DFT results

GaAl7N8 (Cm), O_{i} center, an ordered alloy
functional: G0W0 from r2SCAN + r2SCAN relaxation energies
remark: a lower state may be missing; the host's gap may be too narrow; not converged with the cell's size; not checked against measurements
E(+1/0) - E_VBM: 0.82 eV

β-SiC, Sn_{C} center
functional: DD-RSH-CAM
nearest-neighbour Sn–Si distance, charge state 0: 2.30 Å
Sn off-site displacement, q = 0: 0.00 Å

a free-standing (011) film of 7 cation layers cut from polar orthorhombic (Pca21) HfO2, polar axis c, bare
functional: one-shot HSE06 on r2SCAN+rVV10 orbitals and geometries
remark: this method missed its lab check; it may have no barrier to the lower form; only metastable; the k-mesh can miss a band edge
ionisation energy I from bulk Ev at the surface with positive bound charge: 6.15 eV
ionization energy (IE) from the bulk VBM at the face with negative polarization charge: 8.21 eV

gaseous [NiCl2]2
functional: PBE0-D3(BJ)
remark: a ground state's spin is unsure
permanent dipole moment: 0.06 D
HOMO eigenvalue: -8.93 eV
theoretical E_LUMO − E_HOMO: 4.58 eV
zero-point vibrational energy: 14.9 kJ mol⁻¹
S⦵(298 K): 422 J/(mol K)
harmonic ν̃ of the most intense IR band: 440 cm⁻¹

Hf (P6_3/mmc), N_{i} center, under 1 bar each of NH3 and H2, if no compound forms
functional: RPBE on rescaled r2SCAN geometries
remark: the same calculation in r2SCAN missed its lab check on heats of solution; beyond the dilute limit, so only a formal value
log₁₀ solubility of N (N/host atomic ratio) at 100 °C: 40.6
log₁₀ solubility of N (N/host atomic ratio) at 400 °C: 23.1
log₁₀ solubility of N (N/host atomic ratio) at 800 °C: 15.1

bond scission of adsorbed SiHCl3 that gives SiCl3* and H* on tungsten (110)
functional: harmonic transition-state theory on optB88-vdW//rev-vdW-DF2
remark: the same calculation in rev-vdW-DF2 missed its lab check on barriers; it probably has a faster way to split; the saddle is mainly another motion than the bond's breaking
lg(k_fwd/s⁻¹) at 200 °C: 11.0
lg(k_fwd/s⁻¹) at 300 °C: 11.2
lg(k_fwd/s⁻¹) at 400 °C: 11.4
log10 of the backward rate constant in site⁻¹ s⁻¹ at 300 °C and unit coverages: -6.8
base-10 logarithm of the reactive sticking coefficient at 300 °C: -0.4

zincblende Al0.83Sc0.17N with 2.08% Lu cation substitution, stress-free, one quasi-random Al39Sc8LuN48 cell
functional: r2SCAN+rVV10
remark: not checked against measurements
total energy difference with respect to the wurtzite phase: 76.3 meV per formula unit

IrSi (Pnma), suspended (001)-oriented film, 0.63 nm in thickness,, 8 atomic layers, both faces Si-terminated and cut 0.89 Å above the next Ir layer, 300 K, current along [100]
functional: PBEsol + non-self-consistent spin-orbit coupling on rescaled r2SCAN geometries
remark: not checked against measurements; very sensitive to the Fermi level
ballistic Landauer conductance per unit width at μ − EF = -0.2 eV: 3.06 G₀/nm
ballistic Landauer conductance per unit width at μ − EF = -0.1 eV: 2.77 G₀/nm
ballistic Landauer conductance per unit width at μ − EF = +0.1 eV: 1.63 G₀/nm
ballistic Landauer conductance per unit width at μ − EF = +0.2 eV: 1.48 G₀/nm

ScAl7N8 (Cm), H_{N} center, an ordered alloy, on the 4b site with 3 Al + 1 Sc neighbours at a mean 1.91 Å
functional: DD-RSH-CAM
remark: a charge may not be stable
PL FWHM (300 K, hole capture, initial charge +1): 0.78 eV

NH2/NH-terminated β-Si3N4(0001) (6.0 NH2 nm⁻², 6.0 NH nm⁻²), reaction N-H* + Ta(NtBu)(NEt2)3 → N-Ta(NtBu)(NEt2)2* + HNEt2 (first ligand exchange), 1.50 nm² cell
functional: transition-state theory on ωB97M-V//r2SCAN+rVV10
remark: r2SCAN+rVV10 missed its lab check on barriers
log10(k/s⁻¹) from the adsorbed state at 100 °C: -5.4
log10(k/s⁻¹) from the adsorbed state at 200 °C: -1.5
log10(k/s⁻¹) from the adsorbed state at 300 °C: 0.9
log10(k/s⁻¹) from the adsorbed state at 400 °C: 2.7

a 6-atom Pt cluster on bare ZrN(100), lowest form found, unreacted with the surface
functional: r2SCAN+rVV10
remark: this method missed its lab check; a larger cell may hold a lower, longer shape
−E_form per atom of the adsorbed cluster, relative to isolated adatoms (positive = stable): 0.50 eV
E_(N−1) + E1 − EN (adsorbed clusters and isolated adatom): 0.89 eV
E/atom above the bulk metal: 0.30 eV
cluster binding energy per atom with respect to atoms in vacuum (> 0 if bound): 5.81 eV
fragmentation energy into adsorbed clusters of 4 and 2 atoms: 1.19 eV
fragmentation energy into adsorbed clusters of 3 and 3 atoms: 1.13 eV

amorphous indium gallium zinc oxide with an atomic ratio of In:Ga:Zn = 1:3:2, Ga atom (bonded to 4 O; 3.01 Å from the defect) at an O vacancy holding one H (charge +1; as H on metal; the missing O was bonded to 2 In and 1 Ga; nearest metals Ga at 1.8 Å, In at 2.1 Å, In at 2.2 Å, Ga at 3.1 Å and Ga at 3.2 Å)
functional: r2SCAN meta-GGA
remark: such values missed their lab check; a learned potential made the glass; the sign means little, as η is near 1
quadrupole interaction constant C_Q of the ⁷¹Ga nucleus: 20.4 MHz
asymmetry ηQ of the quadrupole coupling tensor: 0.96

β-Mo2N(001) surface reaction MoO(NH2)(OH)(ad) + H(ad) → MoO(NH2)(ad) + H2O(ad) (Mo/N termination)
functional: r2SCAN+rVV10//rev-vdW-DF2
remark: this method puts whole depositions too far uphill
ΔE_rxn (species adsorbed separately): 0.78 eV

Si-I, Se_{Si}–Se_{Si} pair, net spin 1 μB at charge +1 and 0 μB at charge 0
functional: HSE06 hybrid DFT
remark: depends on the cell's size; such energies were too low in their lab check
vertical emission energy for recombination of a conduction band electron with the defect in charge state +1: 0.12 eV
vertical optical transition energy for electron ionization at q = 0: 0.15 eV
photon energy of vertical emission on hole capture at charge 0, if radiative: 0.99 eV
E_abs for hole photoemission to the valence band from q = +1 (vertical): 1.02 eV

the aqueous cleavage of the Si-N bond of Si(NH2)3-N(SiH3)2 (a cluster model of silicon nitride) by NH3, 3 further explicit waters, etchant at 1 mol/L, associative path
functional: ωB97M-V/SMD//B3LYP-D4
remark: this method missed its lab check; ωB97M-V's Si-N barriers are far below those from measured etch rates
in vacuo electronic energy contribution to the free energy of activation at 25 °C: 71.7 kJ mol⁻¹
continuum solvation correction ΔΔG_solv to the free-energy barrier at 25 °C: -38.4 kJ mol⁻¹
ZPE correction to the activation free energy at 25 °C: 24.1 kJ mol⁻¹
ΔH_therm contribution to ΔG‡(25 °C): -6.8 kJ mol⁻¹
activation entropy term −TΔS‡ at 25 °C: 66.9 kJ mol⁻¹

the aqueous cleavage of the Si-N bond of SiF3-N(SiH3)2 (a cluster model of silicon nitride) by H3PO4 with H3O⁺, 3 further explicit waters, etchant at 1 mol/L, its parts already together, associative path
functional: ωB97M-V/C-PCM//B3LYP-D4
remark: this method missed its lab check; the change with temperature is unreliable; ωB97M-V's Si-N barriers are far below those from measured etch rates
decadic logarithm of the Eyring–Polanyi rate per bond in s⁻¹ at 80 °C with the pre-formed etchant complex at 1 mol dm⁻³: 5.0
decadic logarithm of the Eyring–Polanyi rate per bond in s⁻¹ at 160 °C with the pre-formed etchant complex at 1 mol dm⁻³: 4.6

a-GaZnO (Ga:Zn = 1:1), O atom (bonded to 2 Ga and 1 Zn; 2.98 Å from the defect) at an O vacancy holding one H (charge +1; as H on metal; the missing O was bonded to 3 Ga; nearest metals Ga at 1.7 Å, Ga at 2.0 Å, Ga at 2.7 Å, Zn at 3.2 Å and Zn at 3.2 Å)
functional: r2SCAN meta-GGA
remark: not checked against measurements; a learned potential made the glass; without the cell's charged background, about 0.2 eV higher per unit of positive charge; with the core hole its sign may differ
initial-state O 1s core-level binding energy shift relative to the O average in the defect-free film: 0.16 eV
ΔEB(O 1s, initial state) with respect to the same site in the defect-free cell: -0.26 eV

cuprite Cu2O, Y_{Cu} center
functional: HSE06 hybrid DFT
remark: a further charge may be stable
maximum stable charge state, q_max: 2 e
lowest charge state that is stable: 0.00 e

interstitial O in a stack of monoclinic HfO2(010) between TiN(001) electrodes, 2.1 Å from the electrode's outer plane at interface 2, 9.4×10¹³ per cm²
functional: LAK
remark: one site in one model; the defect moves or rebonds away from this site; includes another atom's leaving its site; not checked against measurements
defect formation energy, EF set by the metal electrode, μ from the total energy of the O2 molecule: -5.52 eV

gas-phase dissociative electron attachment e⁻ + SH(OiPr) → SH⁻ + OiPr
functional: B2GP-PLYP-D3(BJ)//ωB97X-D3(BJ)
remark: not checked against measurements
thermochemical threshold Eth(0 K): 0.37 eV

breakdown of Mo(CH3)F4 already adsorbed on molybdenum (110) into MoF4* and CH3*
functional: harmonic transition-state theory on optB88-vdW//rev-vdW-DF2
remark: the same calculation in rev-vdW-DF2 missed its lab check on barriers
lg(k_fwd/s⁻¹) at 200 °C: 6.9
lg(k_fwd/s⁻¹) at 300 °C: 8.0
lg(k_fwd/s⁻¹) at 400 °C: 8.8
log10 of the backward rate constant in site⁻¹ s⁻¹ at 300 °C and unit coverages: 0.4

surface reaction C2H4(a) → CH2CH(a) + H(a) on the N termination of ε-TaN(10-11)
functional: harmonic transition-state theory on r2SCAN+rVV10//rev-vdW-DF2
remark: the same calculation in rev-vdW-DF2 missed its lab check on barriers
lg(k_fwd/s⁻¹) at 200 °C: 5.0
lg(k_fwd/s⁻¹) at 300 °C: 6.3
lg(k_fwd/s⁻¹) at 400 °C: 7.3
log10 of the backward rate constant in site⁻¹ s⁻¹ at 300 °C and unit coverages: 1.6
base-10 logarithm of the reactive sticking coefficient at 300 °C: 0.0

an extra Na atom in organosilicate glass (SiCOH) with one methyl group to three Si, charge +1, mean over cells
functional: r2SCAN meta-GGA
remark: the glass is a bond-switching model
Bader charge of Na in the initial state of the migration: 0.92 e
net spin moment at the start of migration: 0 μ_B
nearest-neighbor distance of Na in the initial state of migration: 2.33 Å
strain energy of the amorphous host at the initial state of the hop: 0.35 eV

methylated amorphous SiO2 (a model of SiOCH), with 2.8 Si-CH3 and 1.4 OH per nm², carrying the product of O-H* + Ru(C6H6)(chd) → O-Ru(C6H6)(chd·H)*, reaction Ru(C6H6)(chd·H)* + H2 → RuH(C6H6)* + chd·H2, 1.45 nm² cell, gas at 10 Pa
functional: transition-state theory on ωB97M-V//r2SCAN+rVV10
remark: not checked against measurements; a lower path may exist; an unconfirmed saddle; one patch of a glass that a learned potential made; the saddle may be that of another motion; the slab may have a lower form; with estimated vibrations
log10(net TOF / s⁻¹) at 150 °C, without competing reactions: -14.9
log10(net TOF / s⁻¹) at 250 °C, without competing reactions: -11.2
log10(net TOF / s⁻¹) at 350 °C, without competing reactions: -8.7
log10(net TOF / s⁻¹) at 450 °C, without competing reactions: -6.9